Q: What does r2SCAN meta-GGA give for HfZrN2 (R-3m)?
A: The rms electron velocity at the Fermi level is 5.16 10⁵ m/s, the ħω_p,a is 3.31 eV, the plasma frequency ωp along b is 3.31 eV and the plasma frequency along the c axis is 2.55 eV.

Q: What does r2SCAN meta-GGA give for V3ZnC2 (P63/mmc)?
A: The rms electron velocity at the Fermi level is 2.41 10⁵ m/s, the ħω_p,a is 2.84 eV, the plasma frequency ωp along b is 2.84 eV and the plasma frequency along the c axis is 1.80 eV.

Task: estimate the r2SCAN meta-GGA result for F₆Ga₂Li (P4₂/mnm, No. 136).
Answer: rms electron velocity at the Fermi level 5.28 10⁵ m/s, ħω_p,a 3.18 eV, plasma frequency ωp along b 3.18 eV and plasma frequency along the c axis 2.42 eV

Task: estimate the r2SCAN meta-GGA result for D03 Cu₃Sn.
Answer: rms electron velocity at the Fermi level 12.71 10⁵ m/s, ħω_p,a 7.90 eV, plasma frequency ωp along b 7.90 eV and plasma frequency along the c axis 7.90 eV

Q: What does r2SCAN meta-GGA give for CPb₂S₂Ta₂ (R3̄m, No. 166)?
A: The rms electron velocity at the Fermi level is 6.78 10⁵ m/s, the ħω_p,a is 5.83 eV, the plasma frequency ωp along b is 5.83 eV, the plasma frequency along the c axis is 2.62 eV and the in-plane ⟨ωp⟩ (r2SCAN) is 5.83 eV.

Task: estimate the r2SCAN meta-GGA result for Bi₆Sn₅ (R3̄m, No. 166).
Answer: rms electron velocity at the Fermi level 11.27 10⁵ m/s, ħω_p,a 7.25 eV, plasma frequency ωp along b 7.25 eV and plasma frequency along the c axis 6.50 eV

Task: estimate the r2SCAN meta-GGA result for C₂HfTa (I4₁/amd, No. 141).
Answer: rms electron velocity at the Fermi level 7.76 10⁵ m/s, ħω_p,a 6.52 eV, plasma frequency ωp along b 6.52 eV and plasma frequency along the c axis 5.04 eV

Q: What does r2SCAN meta-GGA give for Ge₂Ta₅Zn (I4/mcm, No. 140)?
A: The rms electron velocity at the Fermi level is 3.92 10⁵ m/s, the ħω_p,a is 3.30 eV, the plasma frequency ωp along b is 3.30 eV and the plasma frequency along the c axis is 2.84 eV.

Q: What does r2SCAN meta-GGA give for CuGe2 (Fm-3m)?
A: The rms electron velocity at the Fermi level is 12.13 10⁵ m/s, the ħω_p,a is 9.19 eV, the plasma frequency ωp along b is 9.19 eV and the plasma frequency along the c axis is 9.19 eV.

Task: estimate the r2SCAN meta-GGA result for In₂Ti (P6/mmm, No. 191).
Answer: rms electron velocity at the Fermi level 4.66 10⁵ m/s, ħω_p,a 3.71 eV, plasma frequency ωp along b 3.71 eV and plasma frequency along the c axis 4.85 eV

Task: estimate the r2SCAN meta-GGA result for tetragonal WSi2 (I4/mmm).
Answer: rms electron velocity at the Fermi level 7.77 10⁵ m/s, ħω_p,a 2.62 eV, plasma frequency ωp along b 2.62 eV and plasma frequency along the c axis 2.95 eV

Q: What does r2SCAN meta-GGA give for SbSc₂Te (R3̄m, No. 166)?
A: The rms electron velocity at the Fermi level is 5.34 10⁵ m/s, the ħω_p,a is 4.04 eV, the plasma frequency ωp along b is 4.04 eV and the plasma frequency along the c axis is 3.76 eV.

Q: What does r2SCAN meta-GGA give for Au₂SbSn (P6₃/mmc, No. 194)?
A: The rms electron velocity at the Fermi level is 9.59 10⁵ m/s, the ħω_p,a is 6.57 eV, the plasma frequency ωp along b is 6.57 eV and the plasma frequency along the c axis is 6.23 eV.

Q: What does r2SCAN meta-GGA give for LiO₄Ti₃ (C2/m, No. 12)?
A: The rms electron velocity at the Fermi level is 2.21 10⁵ m/s, the ħω_p,a is 2.36 eV, the plasma frequency ωp along b is 2.19 eV and the plasma frequency along the c axis is 1.03 eV.

Q: What does r2SCAN meta-GGA give for Au₅Si₃ (Cmmm, No. 65)?
A: The rms electron velocity at the Fermi level is 6.58 10⁵ m/s, the ħω_p,a is 4.28 eV, the plasma frequency ωp along b is 1.70 eV and the plasma frequency along the c axis is 4.67 eV.

Q: What does r2SCAN meta-GGA give for In₃Li₂Sn₃ (P3̄m1, No. 164)?
A: The rms electron velocity at the Fermi level is 5.99 10⁵ m/s, the ħω_p,a is 3.25 eV, the plasma frequency ωp along b is 3.25 eV and the plasma frequency along the c axis is 2.31 eV.

Q: What does r2SCAN meta-GGA give for Au₄Nb (I4/mmm, No. 139)?
A: The rms electron velocity at the Fermi level is 7.42 10⁵ m/s, the ħω_p,a is 6.61 eV, the plasma frequency ωp along b is 6.61 eV and the plasma frequency along the c axis is 5.03 eV.

Q: What does r2SCAN meta-GGA give for Cu₃S₂Se (Imm2, No. 44)?
A: The rms electron velocity at the Fermi level is 4.77 10⁵ m/s, the ħω_p,a is 5.55 eV, the plasma frequency ωp along b is 5.27 eV and the plasma frequency along the c axis is 4.63 eV.

Q: What does r2SCAN meta-GGA give for C₂ScW (R3̄m, No. 166)?
A: The rms electron velocity at the Fermi level is 5.35 10⁵ m/s, the ħω_p,a is 5.34 eV, the plasma frequency ωp along b is 5.34 eV and the plasma frequency along the c axis is 4.98 eV.

Q: What does r2SCAN meta-GGA give for HgS₂Ti (P6₃/mmc, No. 194)?
A: The rms electron velocity at the Fermi level is 3.21 10⁵ m/s, the ħω_p,a is 2.11 eV, the plasma frequency ωp along b is 2.11 eV and the plasma frequency along the c axis is 1.23 eV.

Task: estimate the r2SCAN meta-GGA result for tantalum(IV) carbide (P6₃/mmc, No. 194).
Answer: rms electron velocity at the Fermi level 4.92 10⁵ m/s, ħω_p,a 3.02 eV, plasma frequency ωp along b 3.02 eV and plasma frequency along the c axis 3.12 eV

Task: estimate the r2SCAN meta-GGA result for Ba₂Nb₄O₉Ti (P4/mmm, No. 123).
Answer: rms electron velocity at the Fermi level 3.75 10⁵ m/s, ħω_p,a 2.75 eV, plasma frequency ωp along b 2.75 eV and plasma frequency along the c axis 1.28 eV

Q: What does r2SCAN meta-GGA give for B₃Ir₂ (P6₃/mmc, No. 194)?
A: The rms electron velocity at the Fermi level is 6.41 10⁵ m/s.

Task: estimate the r2SCAN meta-GGA result for As₂Ge₃ (R3̄m, No. 166).
Answer: rms electron velocity at the Fermi level 9.84 10⁵ m/s, ħω_p,a 6.09 eV, plasma frequency ωp along b 6.09 eV and plasma frequency along the c axis 6.61 eV